crystal & symmetry & method & volume per atom [Å3/atom] \\
\hline
CoPd4Ni4 & I4/mmm, No. 139 & EAM (force field) & 13 \\